Calculated properties

We ran PBEsol on Pt$_4$FeAl$_3$ (P3m1) and found that its density of states within about 0.2 eV of the Fermi level is 0.529 states/eV per atom, its spin polarisation near the Fermi level is -16.72 % and its largest spin moment on one atom is 2.378 μB.